Calculated properties

Sc2TeO6 (P321) by r²SCAN (remark: signs depend on the cell's orientation) → second-order nonlinear coefficient d$_{11}$ -0.41 pm/V
BaCa$_{3}$(CO$_{3}$)$_{4}$ (R32, rhombohedral) by r²SCAN (remark: signs depend on the cell's orientation) → second-order nonlinear coefficient d$_{11}$ 1.53 pm/V
BaBe(PO$_{4}$)F (Cc, monoclinic) by r²SCAN (remark: signs depend on the cell's orientation) → second-order nonlinear coefficient d$_{12}$ 1.19 pm/V, second-order nonlinear coefficient d$_{33}$ 1.03 pm/V, second-order nonlinear coefficient d$_{13}$ -0.85 pm/V, second-order nonlinear coefficient d$_{32}$ -0.63 pm/V, second-order nonlinear coefficient d$_{31}$ -0.53 pm/V, second-order nonlinear coefficient d$_{11}$ 0.17 pm/V
La4O4S3 (Amm2) by r²SCAN (remark: signs depend on the cell's orientation) → second-order nonlinear coefficient d$_{31}$ -7.34 pm/V, second-order nonlinear coefficient d$_{33}$ -2.47 pm/V, second-order nonlinear coefficient d$_{32}$ 0.37 pm/V
tetragonal Y₂TiMoO₈ (I4̄) by r²SCAN (remark: signs depend on the cell's orientation) → second-order nonlinear coefficient d$_{14}$ 5.82 pm/V, second-order nonlinear coefficient d$_{31}$ 2.46 pm/V
Sr$_{4}$Al$_{6}$O$_{12}$Se (I$\bar{4}$3m, cubic) by r²SCAN (remark: signs depend on the cell's orientation) → second-order nonlinear coefficient d$_{14}$ -0.90 pm/V
half-Heusler LaPdBi by r²SCAN (remark: signs depend on the cell's orientation) → second-order nonlinear coefficient d$_{14}$ -542 pm/V
sulvanite-type Cu$_{3}$VTe$_{4}$ (P$\bar{4}$3m, cubic) by r²SCAN (remark: signs depend on the cell's orientation) → second-order nonlinear coefficient d$_{14}$ -30.8 pm/V
21R-SiC (R3m, rhombohedral) by r²SCAN (remark: signs depend on the cell's orientation) → second-order nonlinear coefficient d$_{33}$ 10.9 pm/V, second-order nonlinear coefficient d$_{31}$ -5.69 pm/V, second-order nonlinear coefficient d$_{22}$ 1.13 pm/V
antarcticite (CaCl$_{2}$·6H$_{2}$O) by r²SCAN (remark: signs depend on the cell's orientation) → second-order nonlinear coefficient d$_{11}$ 0.17 pm/V
Bi$_{12}$GeO$_{20}$ (I23, cubic) by r²SCAN (remark: signs depend on the cell's orientation) → second-order nonlinear coefficient d$_{14}$ 4.32 pm/V
Zn$_{2}$VIO$_{7}$ (Pc, monoclinic) by r²SCAN (remark: signs depend on the cell's orientation) → second-order nonlinear coefficient d$_{32}$ 3.57 pm/V, second-order nonlinear coefficient d$_{11}$ 1.63 pm/V, second-order nonlinear coefficient d$_{12}$ -1.38 pm/V, second-order nonlinear coefficient d$_{13}$ 1.26 pm/V, second-order nonlinear coefficient d$_{31}$ 0.76 pm/V, second-order nonlinear coefficient d$_{33}$ 0.23 pm/V
Sn$_{3}$As$_{4}$ (P$\bar{4}$3m, cubic) by r²SCAN (remark: signs depend on the cell's orientation) → second-order nonlinear coefficient d$_{14}$ 281 pm/V
chalcopyrite CuAlTe$_{2}$ by r²SCAN (remark: signs depend on the cell's orientation) → second-order nonlinear coefficient d$_{14}$ 34.8 pm/V
Na$_{2}$O$_{2}$ (P$\bar{6}$2m, hexagonal) by r²SCAN (remark: signs depend on the cell's orientation) → second-order nonlinear coefficient d$_{11}$ -0.32 pm/V
RhTaO4 (I41md) by r²SCAN (remark: signs depend on the cell's orientation) → second-order nonlinear coefficient d$_{31}$ -37.2 pm/V, second-order nonlinear coefficient d$_{33}$ -33.8 pm/V
LaAgNb$_{2}$O$_{7}$ (I$\bar{4}$m2, tetragonal) by r²SCAN (remark: signs depend on the cell's orientation) → second-order nonlinear coefficient d$_{31}$ -2.59 pm/V
SrBi$_{2}$Ta$_{2}$O$_{9}$ (Cmc2$_{1}$, orthorhombic) by r²SCAN (remark: signs depend on the cell's orientation) → second-order nonlinear coefficient d$_{33}$ 3.44 pm/V, second-order nonlinear coefficient d$_{32}$ -2.20 pm/V, second-order nonlinear coefficient d$_{31}$ -0.10 pm/V
BaSrInSbO$_{6}$ (F$\bar{4}$3m, cubic) by r²SCAN (remark: signs depend on the cell's orientation) → second-order nonlinear coefficient d$_{14}$ -0.19 pm/V
La$_{3}$CuGeSe$_{7}$ (P6$_{3}$, hexagonal) by r²SCAN (remark: signs depend on the cell's orientation) → second-order nonlinear coefficient d$_{31}$ -15.5 pm/V, second-order nonlinear coefficient d$_{33}$ 14.3 pm/V
Sc$_{2}$Zr$_{5}$O$_{13}$ (R3, rhombohedral) by r²SCAN (remark: signs depend on the cell's orientation) → second-order nonlinear coefficient d$_{22}$ 0.26 pm/V, second-order nonlinear coefficient d$_{11}$ 0.25 pm/V, second-order nonlinear coefficient d$_{33}$ 0.16 pm/V, second-order nonlinear coefficient d$_{31}$ -0.09 pm/V
Zn2OSe (I-42d) by r²SCAN (remark: signs depend on the cell's orientation) → second-order nonlinear coefficient d$_{14}$ 5.26 pm/V
Cu$_{2}$GaAlSe$_{2}$S$_{2}$ (C2, monoclinic) by r²SCAN (remark: signs depend on the cell's orientation) → second-order nonlinear coefficient d$_{23}$ -13.0 pm/V, second-order nonlinear coefficient d$_{16}$ 7.37 pm/V, second-order nonlinear coefficient d$_{22}$ -5.61 pm/V, second-order nonlinear coefficient d$_{14}$ -4.46 pm/V
Ca3La4O9 (R3) by r²SCAN (remark: signs depend on the cell's orientation) → second-order nonlinear coefficient d$_{11}$ -3.58 pm/V, second-order nonlinear coefficient d$_{33}$ 0.66 pm/V, second-order nonlinear coefficient d$_{22}$ -0.27 pm/V, second-order nonlinear coefficient d$_{31}$ -0.26 pm/V
SrAu$_{2}$SiSe$_{4}$ (I222, orthorhombic) by r²SCAN (remark: signs depend on the cell's orientation) → second-order nonlinear coefficient d$_{14}$ -10.0 pm/V
BaAg$_{2}$HfS$_{4}$ (I222, orthorhombic) by r²SCAN (remark: signs depend on the cell's orientation) → second-order nonlinear coefficient d$_{14}$ 9.72 pm/V
Ta$_{3}$AsP$_{6}$O$_{24}$ (R3, rhombohedral) by r²SCAN (remark: signs depend on the cell's orientation) → second-order nonlinear coefficient d$_{33}$ 1.62 pm/V, second-order nonlinear coefficient d$_{22}$ -0.93 pm/V, second-order nonlinear coefficient d$_{31}$ -0.54 pm/V, second-order nonlinear coefficient d$_{11}$ -0.15 pm/V
CsXeF$_{7}$ (P2$_{1}$3, cubic) by r²SCAN (remark: signs depend on the cell's orientation) → second-order nonlinear coefficient d$_{14}$ 0.30 pm/V
CuGeON (Pmc2$_{1}$, orthorhombic) by r²SCAN (remark: signs depend on the cell's orientation) → second-order nonlinear coefficient d$_{33}$ 8.19 pm/V, second-order nonlinear coefficient d$_{32}$ -3.83 pm/V, second-order nonlinear coefficient d$_{31}$ -2.48 pm/V
SiO$_{2}$ (Cmc2$_{1}$, orthorhombic) by r²SCAN (remark: signs depend on the cell's orientation) → second-order nonlinear coefficient d$_{32}$ -0.12 pm/V, second-order nonlinear coefficient d$_{33}$ 0.11 pm/V, second-order nonlinear coefficient d$_{31}$ 0.02 pm/V
BiCu$_{2}$GaSe$_{4}$ (I$\bar{4}$2m, tetragonal) by r²SCAN (remark: signs depend on the cell's orientation) → second-order nonlinear coefficient d$_{14}$ -44.9 pm/V
Cu$_{3}$PSe$_{2}$S$_{2}$ (Pmn2$_{1}$, orthorhombic) by r²SCAN (remark: signs depend on the cell's orientation) → second-order nonlinear coefficient d$_{33}$ -112 pm/V, second-order nonlinear coefficient d$_{32}$ 31.0 pm/V, second-order nonlinear coefficient d$_{31}$ 11.5 pm/V